crystal	case	theory	remark	nearest-neighbor H-Rh distance (shortest) [Å]	Bader charge on the hydrogen solute [e]	grain boundary expansion relative to the clean boundary, measured along the boundary normal [Å]
H at the Σ3(111)[1-10] coherent twin boundary in fcc Rh	interstitial segregant, 3.2 atoms/nm² of boundary	DFT-r2SCAN	the solute's site lies off the boundary plane	1.93	-0.11	0.05